interstitial Sn in p-OSG (SiCOH), CH3/Si = 2/3, mean over cells' lowest sites by DFT-r2SCAN (remark: not checked against measurements; the glass is a bond-switching model) => transition level above valence band (+2/+1) 1.61 eV, transition level above valence band (+1/0) 2.89 eV